DFT results

Crystal	System	Method	Remark	Fermi level, counted upwards from the conduction band minimum, at which the ion takes two electrons and parts into a neutral O vacancy and a distant ion (charge +1) [eV]
Cl on O's site in amorphous InGaZnO4	at an O site originally bonded to Zn at 1.97 Å, Ga at 2.01 Å, In at 2.11 Å, In at 2.54 Å	DFT-HSE06	a learned potential made the glass; not checked against measurements; one site in one model	0.15